Q: What does HSE06 give for GaIn3As3Sb (Pm)?
A: The theoretical gap between filled and empty levels is 0.000 eV.

Q: What does r²SCAN0 give for a neutral As vacancy (site 1 of 7) in In4Ga2AlAs7 (Cm) (42-atom cell) (remark: doubtful)?
A: The theoretical gap between filled and empty levels is 0.000 eV, the net spin moment of the cell is 0.500 μB and the largest spin moment on one atom is 0.073 μB.

Q: What does r²SCAN0 give for Re substituting for Ge in Ge2As2Te5 (P-3m1) (25% Re) (remark: doubtful: the moment doesn't fit the electron count, so bands are partly filled on this k-mesh)?
A: The theoretical gap between filled and empty levels is 0.000 eV, the net spin moment of the cell is 1.889 μB and the largest spin moment on one atom is 2.008 μB.

Task: estimate the r2SCAN result for the point defect P_{N} (site 2 of 4) in ScYN2 (P2/m) (1 out of 12).
Answer: theoretical gap between filled and empty levels 0.108 eV